Computed values

1. CaC₂-III: DFT (r2SCAN) avg. on-site spring constant k of Ca 97 N/m, avg. on-site spring constant k of C 480 N/m